Calculated properties

Task: estimate the PBE result for MgZn3F8 [Immm].
Answer: volume per atom 12.0 A^3/atom

Task: estimate the LAK result for Cs4LiAgV2O8 [Cm] (+3% uniaxial strain along [100]).
Answer: calculated electronic band gap 3.50 eV

Q: What does PBEsol give for L12 Al3Lu [Pm-3m]?
A: The lowest ω_opt(Γ) (< 0 if imaginary) is 184.0 1/cm.

Task: estimate the r2SCAN result for tetragonal Ni2ThGe2 [P4/nmm].
Answer: ρ 9.908 g/cm3, average distance from each atom to its closest neighbor 2.541 Å, cell parameter a 4.167 Å, unit-cell parameter c 9.550 Å and average distance from the Ni site to its first coordination shell 2.399 Å

Q: What does PBE give for tetragonal AlAsO4 [I-4] (-1.6% (001) biaxial strain)?
A: The harmonic average of the effective mass of holes over crystal directions is 5.807 m_e, the E_strain is 0.859 meV atom⁻¹ and the average in-plane normal stress (+ tensile, − compressive) is -0.511 GPa.

Task: estimate the non-SCC DFTB+LJ (tight binding) result for a 2D form of MoS2 (uniaxially strained by +0.5% along a shortest lattice vector) (remark: without LO-TO splitting).
Answer: ω_max(Γ) 726 1/cm

Q: What does PET-MAD-S 1.6 (machine-learned potential) give for tetragonal AlIn2N3 [I-4m2]?
A: The volume per atom is 13.7 A^3/atom.

Task: estimate the PBEsol result for cubic CoMnIrSi [F-43m].
Answer: lowest ω_opt(Γ) (< 0 if imaginary) 202.8 1/cm